Calculated properties

Calculations on aqueous [Sc(OH)4(H2O)2]⁻ (distorted octahedral, singlet) with ωB97M-V/SMD//B3LYP-D4 with no outer waters yield a lowest Sc–OH WBI of 0.52, a maximum Sc–OH Wiberg bond index of 0.72 and a Sc–O(water) Wiberg bond order of 0.19.